Within PBE+D3, SnSiO<sub>4</sub> [Pmn2<sub>1</sub>] (+2.4% biaxial strain in the (001) plane, other dimensions held) is found to have a theoretical band gap of 1.05 eV.

K5AgSe3 [P-62m] was studied in WC, where its theoretical band gap equals 1.09 eV.

Mn<sub>3</sub>Co<sub>2</sub>Ni<sub>7</sub> [P2/m] was studied in AM05, where its theoretical band gap equals 0.00 eV.

phenacite-type germanium(IV) nitride was studied in HSE06@PBE, where its theoretical band gap equals 3.30 eV.

VIrSi [F-43m] was studied in HSE, where its theoretical band gap equals 1.08 eV.

Within PW91, CoAgZn<sub>2</sub> [P4/mmm] (+1% biaxial strain in the (001) plane, other dimensions held) is found to have a theoretical band gap of 0.00 eV.

Cs<sub>2</sub>PtAuF<sub>6</sub> [Fm-3m] was studied in TPSS, where its theoretical band gap equals 0.00 eV.

Within r²SCAN, In<sub>2</sub>GaAlAs<sub>4</sub> [R3m] is found to have a theoretical band gap of 0.36 eV.

wurtzite magnesium sulphide was studied in HSE06@PBE, where its theoretical band gap equals 4.36 eV.

An isolated sheet of tungsten sulfoselenide (WSeS) (+2.25% uniaxial strain along a shortest lattice vector) was studied in HSE06@PBE, where its theoretical band gap equals 2.04 eV.

In<sub>2</sub>GaNAs<sub>2</sub> [Cm] was studied in GGA-PBE, where its theoretical band gap equals 0.00 eV.

wurtzite aluminum antimonide [P6<sub>3</sub>mc] (+1.2% biaxial strain in the (0001) plane) was studied in GW (G₀W₀@LDA), where its theoretical band gap equals 1.07 eV. When unstrained AlSb (zincblende, F-43m) is measured, the band gap is 1.58 eV (300 K).

PdAuSn<sub>2</sub> [P-3m1] (+0.75% uniaxial strain along [0001]) was studied in revPBE, where its theoretical band gap equals 0.00 eV.

AlBN2 [P3m1] was studied in HSE06@PBE, where its theoretical band gap equals 5.55 eV.

InAl<sub>2</sub>N<sub>3</sub> [Cc] was studied in GGA-PBEsol, where its theoretical band gap equals 2.03 eV.

Within HSE, Al2PAs [P3m1] is found to have a theoretical band gap of 2.42 eV.

Within SCAN, Ga<sub>4</sub>Se<sub>3</sub>S [P3m1] is found to have a theoretical band gap of 1.37 eV.

B1 lead(II) telluride was studied in HSE, where its theoretical band gap equals 1.06 eV. Experiment gives it a band gap of 0.29 eV (NaCl type, at L).

Within RPBE, Mg<sub>3</sub>ZnO<sub>4</sub> [Pm-3m] (+1.2% uniaxial strain along [111]) is found to have a theoretical band gap of 2.16 eV.

Within MS2, diaspore (HAlO<sub>2</sub>) is found to have a theoretical band gap of 6.42 eV.

Within DFT-LDA, tetranickel nitride (Ni<sub>4</sub>N) [P-43m] is found to have a theoretical band gap of 0.00 eV.

ScNbZr<sub>2</sub>F<sub>6</sub> [Amm2] was studied in GGA-PBEsol, where its theoretical band gap equals 0.00 eV.

HfW<sub>2</sub>TiO<sub>8</sub> [Cmm2] was studied in DFT-LDA, where its theoretical band gap equals 0.00 eV.

In4GaP4As [Cm] was studied in HSE06@PBE (remark: doubtful: the k-mesh, or the interpolation on it, may be too coarse), where its theoretical band gap equals 1.19 eV.

Within AM05, Fe<sub>3</sub>PtPd<sub>4</sub>Ni<sub>4</sub> [Pmm2] is found to have a theoretical band gap of 0.00 eV.

TaNbO<sub>5</sub> [Pmc2<sub>1</sub>] (+0.75% uniaxial strain along [010]) was studied in HSE06@PBE, where its theoretical band gap equals 4.54 eV.

cubic BaTiO3 [Pm-3m] was studied in revPBE, where its theoretical band gap equals 1.76 eV. As measured, it has a band gap of 3.41 eV (thermal gap from high-temperature equilibrium conductivity (above 600 C), conductivity minimum vs PO2).

Within PBE+D3(BJ), Ta<sub>2</sub>WMoSe<sub>8</sub> [P3m1] (+3% biaxial strain in the (0001) plane, other dimensions held) is found to have a theoretical band gap of 0.00 eV.

Within GGA-PBEsol, ScInGaN<sub>3</sub> [P3m1] (-1.6% biaxial strain in the (10-10) plane) is found to have a theoretical band gap of 1.59 eV.

Cd<sub>2</sub>ZnF<sub>6</sub> [Immm] (at 12 GPa) was studied in HSE06@PBE, where its theoretical band gap equals 5.43 eV.

Al₄TeSeS₂ [P3m1, No. 156] (using the Ga₄TeSeS₂ cell parameters) was studied in GW (G₀W₀@PBE), where its theoretical band gap equals 1.58 eV.

RbLaHf<sub>2</sub>O<sub>6</sub> [P4/mmm] was studied in HSE06@PBE, where its theoretical band gap equals 5.17 eV.